Computed values

At the GGA-PBE level, Hf4CoCu [C2/m] (+1.5% uniaxial strain along [010]) shows an electronic DOS in a window of about ±0.2 eV centered on the Fermi energy of 0.784 states/eV per atom, a DOS spin polarization near EF of 8.48 %, a largest atomic spin magnetic moment of 0.772 μB, a strain energy of 1.966 meV per atom and a σ (uniaxial, tension positive) of 2.224 GPa. According to GGA-PBEsol, NiPdPt2Si4 [Pm, no. 6] (biaxially strained by -0.75% in the (001) plane) has an electronic DOS in a window of about ±0.2 eV centered on the Fermi energy of 0.269 states/eV per atom, a strain energy of 1.495 meV per atom and an average in-plane stress (σxx + σyy)/2 (tensile > 0) of -2.150 GPa. According to LAK, NiAs-type MoN [P63/mmc] has an electronic DOS in a window of about ±0.2 eV centered on the Fermi energy of 0.434 states/eV per atom and a mean Fermi speed of 7.390 10⁵ m/s. At the rev-vdW-DF2 level, WPbSe4 [P2/m, no. 10] shows an electronic DOS in a window of about ±0.2 eV centered on the Fermi energy of 0.356 states/eV per atom. According to GGA-PBE, FeCo3 [Pm-3m, no. 221] has an electronic DOS in a window of about ±0.2 eV centered on the Fermi energy of 1.027 states/eV per atom, a mean Fermi speed of 3.386 10⁵ m/s, a DOS spin polarization near EF of -65.19 %, a shear modulus (VRH average) of 86.32 GPa, a Hill-averaged Young's modulus of 226.7 GPa and an elastic stiffness coefficient c11 of 265.0 GPa. According to GGA-PBE, hafnium nitride (HfN) [Fm-3m, no. 225] (fixed TiN cell) has an electronic DOS in a window of about ±0.2 eV centered on the Fermi energy of 0.251 states/eV per atom and a mean Fermi speed of 12.51 10⁵ m/s. According to LDA, rhombohedral bismuth [R-3m, no. 166] (biaxially strained by -1% in the (0001) plane) has an electronic DOS in a window of about ±0.2 eV centered on the Fermi energy of 0.090 states/eV per atom, a strain energy of 1.780 meV per atom and an average in-plane stress (σxx + σyy)/2 (tensile > 0) of -0.807 GPa. At the SCAN level, SnGaV6 [Pm-3, no. 200] (AFM, alternating (111) planes) shows an electronic DOS in a window of about ±0.2 eV centered on the Fermi energy of 1.067 states/eV per atom, a DOS spin polarization near EF of -39.74 % and a largest atomic spin magnetic moment of 0.370 μB.